First-principles data

Q: What does r2SCAN give for HfZn₂Si (P4/mmm)?
A: The interband imaginary permittivity ε″ at 3 eV is 22 and the interband imaginary permittivity ε″ at 5 eV is 11.

Q: What does r2SCAN give for HfZr₂IrAg₂Al₃ (Amm2)?
A: The interband imaginary permittivity ε″ at 0.5 eV is 46, the interband imaginary permittivity ε″ at 0.75 eV is 31, the interband imaginary permittivity ε″ at 1 eV is 30, the interband imaginary permittivity ε″ at 1.25 eV is 28, the interband imaginary permittivity ε″ at 1.5 eV is 24 and the interband imaginary permittivity ε″ at 2 eV is 15.

Q: What does r2SCAN give for LaGaN (Cmcm)?
A: The interband imaginary permittivity ε″ at 3 eV is 7.5 and the interband imaginary permittivity ε″ at 5 eV is 8.1.

Q: What does r²SCAN+rVV10 give for SrMnGaP (P4/nmm)?
A: The interband imaginary permittivity ε″ at 3 eV is 7.0 and the interband imaginary permittivity ε″ at 5 eV is 6.1.

Q: What does r²SCAN+rVV10 give for PdAlTe₄ (C2/m)?
A: The interband imaginary permittivity ε″ at 0.5 eV is 60, the interband imaginary permittivity ε″ at 0.75 eV is 54, the interband imaginary permittivity ε″ at 1 eV is 36, the interband imaginary permittivity ε″ at 1.25 eV is 31, the interband imaginary permittivity ε″ at 1.5 eV is 29 and the interband imaginary permittivity ε″ at 2 eV is 19.

Task: estimate the r2SCAN result for Nb2Fe3Rh (P63/mmc).
Answer: interband imaginary permittivity ε″ at 3 eV 21 and interband imaginary permittivity ε″ at 5 eV 9.5

Q: What does r2SCAN give for Zr₃Ag₅ (P4/mmm)?
A: The interband imaginary permittivity ε″ at 0.5 eV is 102, the interband imaginary permittivity ε″ at 0.75 eV is 70, the interband imaginary permittivity ε″ at 1 eV is 50, the interband imaginary permittivity ε″ at 1.25 eV is 39, the interband imaginary permittivity ε″ at 1.5 eV is 31 and the interband imaginary permittivity ε″ at 2 eV is 22.

Q: What does r2SCAN give for Ni₆Ga₂N (P4/mmm)?
A: The interband imaginary permittivity ε″ at 0.5 eV is 48, the interband imaginary permittivity ε″ at 0.75 eV is 43, the interband imaginary permittivity ε″ at 1 eV is 46, the interband imaginary permittivity ε″ at 1.25 eV is 36, the interband imaginary permittivity ε″ at 1.5 eV is 24 and the interband imaginary permittivity ε″ at 2 eV is 14.

Q: What does r2SCAN give for Sc3TaCo4 (Pmmm)?
A: The interband imaginary permittivity ε″ at 0.5 eV is 52, the interband imaginary permittivity ε″ at 0.75 eV is 20, the interband imaginary permittivity ε″ at 1 eV is 12, the interband imaginary permittivity ε″ at 1.25 eV is 13, the interband imaginary permittivity ε″ at 1.5 eV is 15 and the interband imaginary permittivity ε″ at 2 eV is 16.

Task: estimate the r2SCAN result for La₆Mg₂₃Sb (Fm-3m).
Answer: interband imaginary permittivity ε″ at 3 eV 9.6 and interband imaginary permittivity ε″ at 5 eV 2.9

Q: What does r2SCAN give for BaMg2InSi (I4mm)?
A: The interband imaginary permittivity ε″ at 0.5 eV is 9.8, the interband imaginary permittivity ε″ at 0.75 eV is 7.4, the interband imaginary permittivity ε″ at 1 eV is 16, the interband imaginary permittivity ε″ at 1.25 eV is 20, the interband imaginary permittivity ε″ at 1.5 eV is 21 and the interband imaginary permittivity ε″ at 2 eV is 19.

Q: What does r2SCAN give for LaGaC (C2/m)?
A: The interband imaginary permittivity ε″ at 0.5 eV is 29, the interband imaginary permittivity ε″ at 0.75 eV is 25, the interband imaginary permittivity ε″ at 1 eV is 22, the interband imaginary permittivity ε″ at 1.25 eV is 21, the interband imaginary permittivity ε″ at 1.5 eV is 21 and the interband imaginary permittivity ε″ at 2 eV is 18.

Task: estimate the r2SCAN result for Sc₄RhIn₁₂ (Im-3m).
Answer: interband imaginary permittivity ε″ at 3 eV 16 and interband imaginary permittivity ε″ at 5 eV 7.2

Q: What does r2SCAN give for SrCu₉Si₂ (I4₁/amd)?
A: The interband imaginary permittivity ε″ at 0.5 eV is 121, the interband imaginary permittivity ε″ at 0.75 eV is 74, the interband imaginary permittivity ε″ at 1 eV is 45, the interband imaginary permittivity ε″ at 1.25 eV is 25, the interband imaginary permittivity ε″ at 1.5 eV is 16 and the interband imaginary permittivity ε″ at 2 eV is 10.

Q: What does r2SCAN give for Ni2RhZn2 (C2/m)?
A: The interband imaginary permittivity ε″ at 3 eV is 11 and the interband imaginary permittivity ε″ at 5 eV is 8.0.

Q: What does r2SCAN give for Ir₄Ag₂B₃ (Amm2)?
A: The interband imaginary permittivity ε″ at 0.5 eV is 31, the interband imaginary permittivity ε″ at 0.75 eV is 35, the interband imaginary permittivity ε″ at 1 eV is 28, the interband imaginary permittivity ε″ at 1.25 eV is 21, the interband imaginary permittivity ε″ at 1.5 eV is 17 and the interband imaginary permittivity ε″ at 2 eV is 14.

Task: estimate the r2SCAN result for PdTi3S6 (P-31c).
Answer: interband imaginary permittivity ε″ at 3 eV 10 and interband imaginary permittivity ε″ at 5 eV 8.0

Task: estimate the r2SCAN result for Sr3Rh2Ga4 (C2/m).
Answer: interband imaginary permittivity ε″ at 0.5 eV 61, interband imaginary permittivity ε″ at 0.75 eV 44, interband imaginary permittivity ε″ at 1 eV 31, interband imaginary permittivity ε″ at 1.25 eV 21, interband imaginary permittivity ε″ at 1.5 eV 20 and interband imaginary permittivity ε″ at 2 eV 16

Q: What does r2SCAN give for Ag₄Au₅ (I4/mmm)?
A: The interband imaginary permittivity ε″ at 3 eV is 6.2 and the interband imaginary permittivity ε″ at 5 eV is 4.4.

Q: What does r²SCAN+rVV10 give for BaMg₆Bi₄ (I4/mmm)?
A: The interband imaginary permittivity ε″ at 3 eV is 16 and the interband imaginary permittivity ε″ at 5 eV is 6.5.

Task: estimate the r2SCAN result for Rh₂AgB (R-3m).
Answer: interband imaginary permittivity ε″ at 0.5 eV 56, interband imaginary permittivity ε″ at 0.75 eV 35, interband imaginary permittivity ε″ at 1 eV 25, interband imaginary permittivity ε″ at 1.25 eV 20, interband imaginary permittivity ε″ at 1.5 eV 17 and interband imaginary permittivity ε″ at 2 eV 13

Q: What does r2SCAN give for AgAu₅Si (P4/mmm)?
A: The interband imaginary permittivity ε″ at 3 eV is 6.8 and the interband imaginary permittivity ε″ at 5 eV is 4.6.

Task: estimate the r2SCAN result for WMo2Ru5 (Fmm2).
Answer: interband imaginary permittivity ε″ at 3 eV 31 and interband imaginary permittivity ε″ at 5 eV 14

Q: What does r2SCAN give for LaNi₂SnSb (P4/nmm)?
A: The interband imaginary permittivity ε″ at 0.5 eV is 49, the interband imaginary permittivity ε″ at 0.75 eV is 35, the interband imaginary permittivity ε″ at 1 eV is 26, the interband imaginary permittivity ε″ at 1.25 eV is 20, the interband imaginary permittivity ε″ at 1.5 eV is 19 and the interband imaginary permittivity ε″ at 2 eV is 15.

Task: estimate the r²SCAN+rVV10 result for Ba₂Ni₂Ga (R-3m).
Answer: interband imaginary permittivity ε″ at 0.5 eV 31, interband imaginary permittivity ε″ at 0.75 eV 19, interband imaginary permittivity ε″ at 1 eV 14, interband imaginary permittivity ε″ at 1.25 eV 14, interband imaginary permittivity ε″ at 1.5 eV 15 and interband imaginary permittivity ε″ at 2 eV 12

Q: What does r2SCAN give for SrMg11Rh (C2/m)?
A: The interband imaginary permittivity ε″ at 3 eV is 6.7 and the interband imaginary permittivity ε″ at 5 eV is 1.8.

Task: estimate the r2SCAN result for LiIrPt2 (Cmmm).
Answer: interband imaginary permittivity ε″ at 3 eV 9.7 and interband imaginary permittivity ε″ at 5 eV 6.2

Q: What does r2SCAN give for Ta₂NiAs (Amm2)?
A: The interband imaginary permittivity ε″ at 3 eV is 18 and the interband imaginary permittivity ε″ at 5 eV is 14.

Task: estimate the r2SCAN result for CaNiAs2 (I4/mmm).
Answer: interband imaginary permittivity ε″ at 3 eV 4.9 and interband imaginary permittivity ε″ at 5 eV 6.1

Q: What does r2SCAN give for Hf₃ZrBN₃ (Pm-3m)?
A: The interband imaginary permittivity ε″ at 0.5 eV is 43, the interband imaginary permittivity ε″ at 0.75 eV is 42, the interband imaginary permittivity ε″ at 1 eV is 25, the interband imaginary permittivity ε″ at 1.25 eV is 8.3, the interband imaginary permittivity ε″ at 1.5 eV is 6.3 and the interband imaginary permittivity ε″ at 2 eV is 11.

Q: What does r2SCAN give for Pd2AuBi (Fm-3m)?
A: The interband imaginary permittivity ε″ at 0.5 eV is 33, the interband imaginary permittivity ε″ at 0.75 eV is 25, the interband imaginary permittivity ε″ at 1 eV is 22, the interband imaginary permittivity ε″ at 1.25 eV is 19, the interband imaginary permittivity ε″ at 1.5 eV is 14 and the interband imaginary permittivity ε″ at 2 eV is 21.

Q: What does r2SCAN give for LaZnGa₂ (Cmcm)?
A: The interband imaginary permittivity ε″ at 3 eV is 16 and the interband imaginary permittivity ε″ at 5 eV is 9.1.